Compound  Symmetry  Case  Functional  Dilatation ΔV/V [%]
β-Sn  -  external pressure of 2 GPa  GGA-PBEsol  -3.210
Y$_2$O$_2$Se  I4/mmm  external pressure of 1.5 GPa  GGA-PBEsol  -1.605
MnS  P6$_3$/mmc  external pressure of 5 GPa  GGA-PBEsol  -9.117
Al$_2$PAs  R3m  external pressure of 1.5 GPa  GGA-PBE  -1.913
SnZnTe2  R-3m  at 3 GPa  GGA-PBEsol  -4.821
WReO$_6$  P4/mmm  external pressure of 9 GPa  GGA-PBEsol  -3.232
Hf$_2$ZrMoN$_4$  P3m1  external pressure of 7.5 GPa  GGA-PBEsol  -2.615
NaSn2As2  R-3m  at 3 GPa  GGA-PBEsol  -6.657
ScZnTlC$_2$  P$\bar{4}$m2  external pressure of 5 GPa  GGA-PBE  -7.536
SrTi$_2$ZrO$_6$  P4/mmm  external pressure of 12 GPa  GGA-PBE  -5.782
Pb$_2$HfTiO$_6$  P4/mmm  external pressure of 10 GPa  GGA-PBEsol  -4.821
Ni$_3$Cu$_4$  I4/mmm  external pressure of 8 GPa  GGA-PBEsol  -3.756